We ran r2SCAN on LaAlN2 (space group Pna21) and found that its density is 5.37 g/cm³, its energy above competing phases is 124 meV/atom and its cohesive energy is 5.75 eV/atom.

We ran r2SCAN+rVV10 on CsLiBe2I3BrCl2 (space group P1) and found that its formation energy is -1.40 eV/atom.